NbCs2F6 (P-3m1, #164) was studied in r2SCAN meta-GGA, where its G equals 11.9 GPa, its elastic modulus (E) equals 31.1 GPa, its Poisson ratio equals 0.30, its ρ equals 4.53 g/cm³, its bulk modulus equals 25.6 GPa and its universal elastic anisotropy (A_U) equals 0.34. Within r2SCAN meta-GGA, Rh2RuCo (P4/mmm, #123) is found to have an ε″ (interband, 3 eV) of 19 and an ε″ (interband, 5 eV) of 4.9. Within r2SCAN meta-GGA, ZnY4 (C2/m, #12) is found to have a second-order elastic constant C46 of -0.6 GPa. Within r2SCAN meta-GGA, BaB2Se4 (Cc) is found to have a non-SOC r2SCAN band gap of 2.42 eV. Within r²SCAN+U, CuTl2NaF8 (P-1, #2) is found to have an EFG V_zz (Na) of -1.36 ×10²¹ V/m², an asymmetry parameter η of the Na EFG tensor of 1, a magnitude of the Na quadrupole coupling constant of 3.41 MHz, a highest NQR transition frequency for Na of 1.97 MHz, an EFG V_zz (Tl) of 6.25 ×10²¹ V/m² and an asymmetry parameter η of the Tl EFG tensor of 0.65. Within r2SCAN meta-GGA, Ba4BiSbO (I4mm) is found to have a non-SOC r2SCAN band gap of 0.92 eV. Ga3Rb2 (I4/mmm, #139) was studied in r2SCAN meta-GGA, where its distance to the convex hull equals 0.0 meV atom⁻¹, its cohesive energy (E_coh) equals 2.21 eV per atom and its ρ equals 4.28 g/cm³. AuRuV (P4/nmm, #129) was studied in r2SCAN meta-GGA, where its worst-axis resistivity scaling figure of merit ρ_0 × λ equals 24.5 ×10⁻¹⁶ Ω m². Rh4Sc5La (P4/mmm, #123) was studied in r2SCAN meta-GGA, where its electronic density of states at the Fermi level N(E_F) equals 0.53 per eV per atom. NiCs4P2S8 (P-1, #2) was studied in r²SCAN+rVV10 shifted to the HSE06 gap, where its refractive index for 589 nm light polarised at an angle of 38° to the a-axis equals 1.95, its refractive index at 589 nm in a direction 42° from the b axis equals 1.96 and its RI at 589 nm (36° from the c axis) equals 2.13. Ni3Nb2Se8 (Pbam, #55) was studied in r2SCAN meta-GGA, where its nearest-neighbour bond length d(Ni–Se) equals 2.32 Å and its nearest-neighbour bond length d(Nb–Se) equals 2.54 Å. Within r2SCAN meta-GGA, Ba7Ti2Ta4O21 (R-3m) is found to have a volume of 14 A^3/atom. RhSc2 (I4/mcm, #140) was studied in r2SCAN meta-GGA, where its intraband plasma frequency equals 3.12 eV, its square root of the mean-square Fermi velocity equals 2.71 ×10⁵ m/s, its ρ·λ equals 15.4 ×10⁻¹⁶ Ω m², its minimum plasma frequency equals 2.66 eV, its max. plasma freq. equals 3.32 eV and its ρ_0λ along the best axis equals 13.9 ×10⁻¹⁶ Ω m². AlZnTi (P-6m2, #187) was studied in r2SCAN meta-GGA, where its absorption cross section per unit volume of a small sphere in water from 400 to 700 nm equals 14 μm²/μm³ and its absorption cross section per unit volume of a small sphere in water from 700 to 1350 nm equals 6.0 μm²/μm³. Within r2SCAN meta-GGA, MgV4S8 (P-1) is found to have a second-order elastic constant C44 of 27.2 GPa, a second-order elastic constant C55 of 23.0 GPa, a second-order elastic constant C66 of 60.6 GPa, a second-order elastic constant C14 of 2.4 GPa, a second-order elastic constant C15 of 0.6 GPa and a second-order elastic constant C16 of 0.1 GPa. Within HSE06 hybrid DFT, Tl2SmP2S7 (C2/c) (remark: 4f levels left out) is found to have a calculated smallest direct gap of 3.11 eV, a calculated band gap with SOC of 3.04 eV and a calculated smallest direct gap including spin–orbit coupling (SOC) of 3.06 eV. Within r2SCAN meta-GGA, Ni6Sr3Sb4As2 (Immm, #71) is found to have a 4s orbital population per As atom (occupied states) of 1.7, a centroid of the occupied As 4s PDOS (E_F = 0) of -11.92 eV, a 4p orbital population per As atom (occupied states) of 4.0 and a centroid of the occupied As 4p PDOS (E_F = 0) of -4.18 eV. Within HSE06 hybrid DFT, Ra2CdRuO6 (Fm-3m) is found to have a calculated smallest direct gap of 1.21 eV. Within r2SCAN meta-GGA, ReBa2KN4 (P2_1, #4) is found to have a DOS effective mass m_d* of the conduction band of 1.5 m₀, an effective conduction band density of states (300 K) of 4.7e+19 cm⁻³, a gap to the next-higher conduction band of 0.16 eV, a hole mass of 5.2 m₀, a hole DOS mass m_dh of 9.3 m₀ and an effective density of states in the valence band at 300 K of 7.1e+20 cm⁻³. Within r2SCAN meta-GGA, Al3ZnAu4Y2 (P-4m2, #115) is found to have a nearest-neighbour bond length d(Au–Al) of 2.44 Å, a nearest-neighbour bond length d(Au–Zn) of 2.58 Å and a nearest-neighbour bond length d(Y–Au) of 3.27 Å. Zn3Sr2Ge (Fmmm, #69) was studied in r2SCAN meta-GGA, where its color coordinate L* equals 81, its CIELAB a* (+ red, − green) equals -2, its color parameter b* equals 26 and its CIELAB chroma C* equals 26. Cu4Tm3Ge4 (Immm, #71) was studied in r2SCAN meta-GGA, where its color coordinate L* equals 73, its CIELAB a* (+ red, − green) equals 4, its color parameter b* equals -1 and its CIELAB chroma C* equals 4. Al3PdNb2 (P6_3/mmc, #194) was studied in r2SCAN meta-GGA, where its ⟨q_Bader⟩(Nb) equals 0.51 e, its ⟨q_Bader⟩(Pd) equals -3.00 e and its ⟨q_Bader⟩(Al) equals 0.66 e. CsP15 (P-1, #2) was studied in r²SCAN+rVV10, where its formation energy from the elements equals -0.1 eV per atom.